Calculated properties

formula & symmetry & theory & volume [Å³/atom] \\
\hline
C$_{26}$H$_{24}$N$_2$O$_{10}$S$_2$Zn & P$\bar{1}$, triclinic & r2SCAN+rVV10 & 9.5 \\
LiLa$_2$Fe$_2$Po$_2$O$_{12}$ & P3, trigonal & r2SCAN+U & 13.8 \\
PrCrO$_4$Cl & C2/m, monoclinic & r²SCAN & 17.8 \\
Ba$_2$Ag$_4$Ga$_3$Ge & P$\bar{4}$m2, tetragonal & r²SCAN & 23.5 \\
RbLaPo$_2$ & R$\bar{3}$m, rhombohedral & r2SCAN+rVV10 & 42.8 \\
CsFeTi$_2$O$_6$ & C2/c, monoclinic & r2SCAN+U & 16.7 \\
CaLa$_2$VO$_6$ & P2$_1$/c, monoclinic & r2SCAN+U & 13.4 \\
C$_{18}$H$_{42}$O$_2$OsP$_2$ & P$\bar{1}$, triclinic & r2SCAN+rVV10 & 8.0 \\
CsTlGeTe$_3$ & P$\bar{1}$, triclinic & r2SCAN+rVV10 & 38.8 \\
Mg2Ir3Al9 & Cmcm & r²SCAN & 16.1 \\
Li$_3$Tb$_2$HoSe$_6$ & C2/m, monoclinic & r²SCAN & 23.2 \\
Ca$_6$Ga$_2$O & P2$_1$/c, monoclinic & r²SCAN & 26.4 \\
Sr2ZnAl2 & C2/m & r²SCAN & 27.6 \\
Ru$_4$ZnSi$_3$ & P4/mmm, tetragonal & r²SCAN & 12.5 \\
K$_3$Cr(AsO$_4$)$_2$ & P$\bar{3}$m1, trigonal & r2SCAN+U & 14.2 \\
Ta$_4$Fe$_3$Ru & P4/mmm, tetragonal & r²SCAN & 14.8 \\
Y3NiPt2 & P21/m & r²SCAN & 21.5 \\
Mg$_3$Zn$_8$Ga & R3m, rhombohedral & r²SCAN & 16.1 \\
Mg$_2$CrRh$_3$ & Cmmm, orthorhombic & r²SCAN & 14.3 \\
Rb$_3$NaAg$_2$Bi$_2$ & Pm, monoclinic & r2SCAN+rVV10 & 35.8 \\
BaCoNiGe$_2$ & I$\bar{4}$m2, tetragonal & r²SCAN & 20.3 \\
Sc$_5$In$_2$Ga$_2$ & Cmce, orthorhombic & r²SCAN & 22.1 \\
Eu$_2$Zn$_2$O$_2$SeS & P3m1, trigonal & r²SCAN & 19.4 \\
Sr$_2$Zn$_2$O$_2$TeS & P3m1, trigonal & r²SCAN & 21.3 \\
C$_7$H$_4$AsF$_7$N$_4$S$_3$ & P$\bar{1}$, triclinic & r2SCAN+rVV10 & 12.4 \\
CoBO$_3$ & P$\bar{1}$, triclinic & r2SCAN+U & 11.8 \\
Y$_4$MgV$_3$O$_{12}$ & P$\bar{1}$, triclinic & r2SCAN+U & 11.2 \\
CsNa$_2$BSe$_3$ & Pmmn, orthorhombic & r2SCAN+rVV10 & 28.1 \\
CoRh$_4$Ga$_5$ & P4/mmm, tetragonal & r²SCAN & 13.2 \\
HfCu4In & F-43m & r²SCAN & 14.4 \\
YNi$_2$Sn$_2$ & I4/mmm, tetragonal & r²SCAN & 19.6 \\
Mg$_6$Sn$_5$Bi & Immm, orthorhombic & r²SCAN & 24.0 \\